| crystal | symmetry | theory | E_f [eV atom⁻¹] |
|---|---|---|---|
| monoclinic PbHf2O5 | P21/c | r2SCAN | -3.13 |